Calculated properties

Task: estimate the PBEsol result for N3Ti2Zr in I4/mmm, no. 139 ((001) plane strained biaxially by +2%) (remark: without LO-TO splitting).
Answer: highest-frequency Γ mode without LO–TO splitting 621 cm-1

Q: What does PBE+D3(BJ) give for AuCl4Ga in C2/m, no. 12?
A: The formation energy per atom is -0.69 eV per atom.